Formula & Symmetry & System & Method & Remark & Result \\
\hline
first intermediate of the wet-etch step in which aqueous HF breaks the Si-N bond of the silicon nitride cluster Si(NHSiH₃)(OH)₂-NHSiH₃ & - & 3 further explicit waters, etchant at 1 mol/L, associative path; at this point: adduct & B3LYP-D4/C-PCM & - & distance between the central Si and the leaving N 1.723 Å; new Si–F bond length 1.718 Å; angle between the newly bound group and the leaving group at the reaction center 92 deg \\
In-Ga-Zn oxide (amorphous, 1:1:2 metal atomic ratio) & - & O atom (of a hydroxyl; neighbours Ga at 1.94 Å (which has 4 O), Zn at 2.05 Å (4 O), Zn at 2.21 Å (5 O); H at 0.998 Å; 1.0 Å from the defect) at interstitial H (charge +1; as a hydroxyl; nearest metals Ga at 2.4 Å, Zn at 2.5 Å, Zn at 2.6 Å, Zn at 2.8 Å and Ga at 2.9 Å), broadening = 1 eV, energy calibrated to expt. ZnO peak & r2SCAN with half a core hole & not checked against measurements; a learned potential made the glass & absorption cross-section at the only O K-edge peak 1.83 Mb \\
H interstitial in amorphous InGaZnO₄ (cooling rate 270 K/ps) & - & - & r2SCAN + transition-state theory & a learned potential made the glass; the activation energy is too high, to judge by measurements & σ(Ea) of the defect diffusivity across samples, q = +1, T = 100–400 °C 0.20 eV \\
ScF3(100) at its fivefold site & - & top Sc atom (originally bonded to 5 F) carrying 1 CH3 (the surface has 1 F fewer), 1.62 nm² cell & r2SCAN+rVV10 & a state may be metastable & Bader charge q of the scandium atom 2.20 e; Q_Bader(ligands, total) -0.56 e; outward shift of the Sc atom -0.08 Å; shortest bond distance from the Sc atom to the surface 2.00 Å; remaining back-bond count of the Sc atom to the surface 5 \\
Si₃H₈ on Si-terminated CoSi₂(111) & - & - & r2SCAN+rVV10//rev-vdW-DF2 & the same calculation in rev-vdW-DF2 missed its lab check; an adsorbed state has a lower form, perhaps behind a barrier & energy of adsorption (negative = exothermic) -0.50 eV; reaction energy of formation from gaseous SiH₄ and gaseous H₂ -0.31 eV \\
HfI4 adsorbed on amorphous Si3N4 with 4.3 NH2 and 4.3 NH per nm² & - & coverage 0.86 per nm², reacted: split into HfI3 (on N) and I (on Si), 1 Hf-I bond opened & rev-vdW-DF2//r2SCAN+rVV10 & not checked against measurements; one small patch, and a learned potential made the glass; the surface is metastable, as it has a lower form; other products may be lower & energy of reactive adsorption from the gas phase, negative for exothermic adsorption -1.94 eV \\
4H-SiC(112̄0) covered with hydrogen except at the reacting site & - & band of the Si-H stretch of SiH bonded to three C (the higher in wavenumber of 2 such; 2 modes per cell) at the reacting site after the step SiH4(g) → SiH3* + H* (at two bonded surface atoms (bare Si and bare C)), computational cell 1.1 nm² in area & r2SCAN+rVV10 & the product may have lower forms & harmonic frequency ω of the band's lowest-frequency mode 2224 cm^-1; max. harmonic freq. in the band 2237 cm^-1 \\
wurtzite Al₀.₆₇Sc₀.₃₃N alloyed with Ca at 8.33% of the metal sites and O at 8.33% of the non-metal sites & - & cell and ions relaxed to zero stress, single Al₂₈Sc₁₆Ca₄N₄₄O₄ SQS cell & HSE06 & - & static dielectric tensor component ε11 = ε22 at constant strain (3 ∥ c) 9.46; static dielectric constant parallel to c at constant strain, ε∥^S 12.86 \\
tin solute at the Σ5 (210)[001] coincidence-site-lattice symmetric tilt boundary in bcc molybdenum & - & solute concentration at the boundary of 1 atom/0.89 nm² & r²SCAN & not checked against measurements & solute energy at the fracture surface, left in place after cleavage, relative to substitutional solution in bulk Mo (negative = segregates) -2.36 eV \\
the gas-phase dissociative electron attachment e⁻ + SiMe3(SMe) → SiMe3⁻ + SMe & - & - & CCSD(T)//ωB97X-D3(BJ) & not checked against measurements & thermochemical reaction threshold ΔE(0 K) 2.96 eV \\
methyl-terminated amorphous SiO₂ with residual OH (2.8 Si-CH₃ and 1.4 OH per nm²), a model of SiOCH & - & H2 adsorbed on a full inhibitor layer of methanesulfonic acid (bound by MeSO3H + OH* → CH3SO3* + H2O; 0.7 per nm²), 1.45 nm² of surface per supercell & HSE06-D3(BJ)//r2SCAN+rVV10 & r2SCAN+rVV10 missed its lab check on layers' densities and losses; one patch of a glass that a learned potential made; the slab may have a lower form & energy change on adsorption of the intact molecule (negative if bound) -0.11 eV \\
amorphous Ta₂O₅ with 4.7 OH/nm² & - & reaction O-H* + Ru(EtCp)2 → O-Ru(EtCp)* + EtCpH (Ru(EtCp)2 = bis(ethylcyclopentadienyl)ruthenium) at a full inhibitor layer of acetylacetone (enol) (bound by Hacac + OH* → C5H7O2* + H2O; 3.1 per nm²), less one molecule per cell,, 1.27 nm² of surface per supercell & optB88-vdW//r2SCAN+rVV10 & not checked against measurements; a lower path may exist; one patch of a glass that a learned potential made; the slab has a lower form & TS energy relative to separated reactants 0.94 eV; surface reaction barrier starting from the adsorbed state 2.31 eV; TS energy on the inhibited surface relative to that on the uninhibited surface, each at its best site 1.10 eV \\
a-In-Ga-O (cation ratio In:Ga = 1:1) & - & O atom (bonded to 1 In and 2 Ga; 2.39 Å from the defect) at interstitial H (charge -1; as H on metal; nearest metals In at 1.8 Å, Ga at 2.1 Å, In at 2.3 Å, Ga at 3.3 Å and In at 3.4 Å) & LAK on r2SCAN geometries & such values missed their lab check; a learned potential made the glass; usually not the lowest form at this charge & C_Q(¹⁷O) 5.21 MHz \\
Se adsorbed on free-standing monolayer 1T-PtSe₂ & - & - & rev-vdW-DF2 & depends on the cell's size; not checked against measurements & binding energy of the free neutral atom to the sheet (positive if bound) 2.18 eV \\
pair of neutral Na and Lu atoms in vacuum & - & lowest state found, E(AB) − E(A) − E(B) & scalar-relativistic PBE0 & not checked against measurements & V(r = 1.2 Å) 41.71 eV; V(r = 1.3 Å) 28.78 eV; V(r = 1.4 Å) 20.01 eV; V(r = 1.5 Å) 14.01 eV; V(r = 1.6 Å) 9.876 eV; V(r = 1.8 Å) 5.183 eV \\
a-Ga-Zn-O (cation ratio Ga:Zn = 2:1) & - & Ga atom (neighbours O at 1.86, 1.89 and 1.93 Å; nearest metal Zn at 2.80 Å; 1.69 Å from the defect) with the most spin in its sphere at an O vacancy (charge +1; the missing O was bonded to 3 Ga; nearest metals Ga at 1.7 Å, Ga at 2.4 Å, Zn at 3.3 Å, Zn at 3.4 Å and Ga at 3.5 Å) & HSE06 on r2SCAN geometries & a learned potential made the glass; this form is never the stable one in HSE06 & local s spin magnetization inside the PAW sphere 0.170 electrons; p contribution to the atom's net spin in its projector augmented-wave (PAW) sphere 0.120 electrons; d-orbital spin population in the atom's PAW sphere 0.006 electrons \\
YAG (Y3Al5O12) & Ia-3d & interstitial As & r²SCAN & this charge state isn't settled & Bader charge on As for defect charge state q = +5 2.80 e; Bader charge on As for defect charge state q = +3 1.70 e; Bader charge on As for defect charge state q = +1 0.44 e; Bader charge on As for defect charge state q = -1 -0.78 e \\
bare amorphous HfO2 & - & inhibitor layer of (dimethylamino)trimethylsilane (bound by SiMe3(NMe2) → SiC3H9* + C2H6N*), 1.19 nm² cell & HSE06-D3(BJ)//r2SCAN+rVV10 & r2SCAN+rVV10 missed its lab check on layers' densities and losses; one more molecule would fit; one patch of a glass that a learned potential made; sensitive to the site & reaction energy per added molecule from 0 to 0.8 per nm² -2.35 eV; reaction energy per added molecule from 0.8 to 1.7 per nm² -1.37 eV \\
elementary step Mo(NH₃)Cl₄* → Mo(NH₂)Cl₄* + H* on β-Mo₂N(001) (Mo/N termination) & - & - & optB88-vdW//rev-vdW-DF2 & this method puts whole depositions too far uphill & ΔEr (each adsorbed species calculated separately) -0.13 eV \\
In-Ga-Zn oxide (amorphous, 4:2:3 metal atomic ratio) & - & O atom (neighbours Zn at 1.95 Å (which has 5 O), In at 2.04 Å (5 O), In at 2.12 Å (6 O); 2.78 Å from the defect) at an O vacancy (charge 0; the missing O was bonded to 4 In; nearest metals In at 2.2 Å, In at 2.2 Å, In at 2.4 Å, In at 2.4 Å and In at 3.1 Å), broadening = 1 eV, energy calibrated to expt. ZnO peak & r2SCAN with half a core hole & such values missed their lab check; a learned potential made the glass & oxygen K-edge XAS onset (0.25 Mb cross-section threshold) 530.58 eV; spectral centroid Ec of the oxygen K-edge absorption in the range 528 to 548 eV 538.58 eV; photon energy of the 1st of 4 absorption maxima at the oxygen K edge 533.5 eV; O K-edge XAS peak position (peak 2 of 4) 536.3 eV; photon energy at the 3rd of 4 O K-edge absorption maxima 538.8 eV; O K-edge XANES peak energy (peak 4 of 4) 543.0 eV \\
bare Ru(0001) vs. methylated amorphous SiO₂ standing in for SiOCH, σ(Si-CH₃) = 2.8 nm⁻², σ(OH) = 1.4 nm⁻² & - & initial uptake of bis(ethylcyclopentadienyl)ruthenium after the inhibitor trimethylamine (100 Pa; a full layer wherever it stays), under 10 Pa of precursor & transition-state theory on optB88-vdW//r2SCAN+rVV10 (no better than guessing on published processes) & r2SCAN+rVV10 missed its lab check on sticking probabilities; first steps on ideal surfaces, not a film's selectivity; one patch of a glass that a learned potential made; the slab may have a lower form; this approach missed its lab check on selectivity; uptake on Ru(0001) is rough; uptake on SiOCH may be too high & log10 of the Ru(0001)/SiOCH uptake rate ratio at 250 °C 7.2; log10 of the Ru(0001)/SiOCH uptake rate ratio at 350 °C 5.2 \\
bare RuAl(110) surface & - & C atom (bonded to 2 H, C and Ga, and to Ru of the surface) of intact adsorbed GaEt3, surface concentration Γ = 1.00 nm⁻² & r2SCAN+rVV10 & partly dissociated, with a bond stretched by over 18%; at best metastable, as a reacted form is lower & C-H bond length (min) 1.09 Å; C-H bond length (max) 1.13 Å; bonded C–C distance 1.53 Å; interatomic distance between bonded C and Ga atoms 2.02 Å; C–Ru(surf) bond length 2.60 Å; height relative to the topmost heavy atom of the surface before adsorption 2.7 Å \\
the reaction cyclo[CH(O)CH2CH2CHCHCH2CH2CH]* → cyclo[CCH2CH2CH(O)CHCH2CH2CH]* + H* on Ru(0001) & - & - & rev-vdW-DF2 & this method missed its lab check & activation energy (Ea) relative to the adsorbed reactant state 0.14 eV \\
GaAs (F-43m) with Be replacing 3.12% of the Ga atoms (6.9×10²⁰ cm⁻³) & - & neutral dopants in a periodic supercell, undoped r2SCAN lattice parameters, without SOC & LAK on r2SCAN geometries & not checked against measurements & distance of the Fermi level below the top of the valence band when as many holes are added to the undoped host's rigid bands 0.222 eV; Fermi-level DOS of the undoped crystal in the rigid-band approximation (RBA) at the same hole density p 4.9e+21 per eV per cm³ \\
wurtzite-structure AlN containing 8.33 at.% calcium and 8.33 at.% tin relative to total cations & - & cell and ions relaxed to zero stress, single Al₄₀Ca₄Sn₄N₄₈ SQS cell & HSE06 & - & longitudinal sound velocity v33^D 9.60 km s⁻¹ \\
a-Ga-Zn-O (cation ratio Ga:Zn = 1:1) & - & Zn atom (bonded to 4 O at 1.84 to 2.18 Å), melt-quench model no. 1, without defects & LAK on r2SCAN geometries & such values missed their lab check; a learned potential made the glass & zinc-67 quadrupolar coupling C_Q 30.8 MHz \\
O vacancy at the 180° domain wall on (100) in polar orthorhombic (Pca2₁) ZrO₂ & - & tetragonal motif maintained across the boundary, polar layers not offset, defect with charge +2 at (0.25, 0.75, 0.25) in the paraelectric parent cell, O site in 3-fold coordination, 51 Å² of boundary per defect, boundary motion via O ions shifting inside their own cation tetrahedra & r2SCAN on r2SCAN+rVV10 geometries & not checked against measurements; depends on the cell's width & energy barrier for moving the defect-free domain wall over the same wall area 0.182 eV \\
the reaction SiClF* → SiF* + Cl* on Si-terminated hexagonal MoSi2(10-11) & - & - & rev-vdW-DF2 & the surface itself rearranges & transition-state Si–Cl bond length for the bond being broken 2.83 Å; ν_imag of the transition state (magnitude, slab frozen) 63 cm^-1; net atomic Bader charges summed over the adsorbate in the transition state -0.57 e; zero-point energy correction to the forward activation energy -0.02 eV \\
bare AlN(101̄0) surface & - & surface N atom (bonded to 3 Al, and to Si of the adsorbate; level with the adsorbate-free surface's top heavy atom) beside reacted SiH4 (split into SiH3 (on N) and H (on Al)), surface concentration Γ = 1.08 nm⁻² & PBEsol ΔSCF on r2SCAN+rVV10 geometries & its lab check passed, but had no case like this; other products may be lower & N 1s binding energy (referenced to the vacuum level of the adsorbate-free surface, calibrated to one measured line) 402.31 eV; N 1s binding energy shift relative to the substrate peak 0.95 eV \\
IrLa₄Mg & F4̄3m & - & r²SCAN & - & lattice parameter along the a axis 14.420 Å \\
α-AlF₃(011̄2), 5c site & - & ligand transfer F* + Si(CH3)4 → CH3* + SiF(CH3)3, which hands CH3 to a top Al atom (originally bonded to 5 F), periodic surface cell, 1.92 nm² in area & RPBE//r2SCAN+rVV10 & r2SCAN+rVV10 missed its lab check on barriers & E(TS) − E(adsorbed state) 1.32 eV; TS energy relative to separated reactants 1.45 eV; reverse activation energy from the adsorbed products 0.70 eV; largest cumulative energy rise from any state to a later one on the reaction and desorption pathway 1.45 eV \\
diamond cubic silicon & Fd3̄m & pair made of interstitial C and Ge at a substitutional site, charge +1, spin 1/2, about Cs symmetry, nucleus: Si with 1 C at 1.85 Å and 3 Si at 2.34 to 2.45 Å, 1.85 Å from the atom with the most spin & HSE06 & sensitive to the k-mesh; rough, as it's sensitive to the k-mesh; the isotropic part lacks core polarization & smallest-magnitude principal value of the ²⁹Si hyperfine tensor 31.1 MHz; intermediate-magnitude principal value of the ²⁹Si hyperfine tensor 31.1 MHz; ²⁹Si principal hyperfine coupling constant of largest magnitude 32.6 MHz \\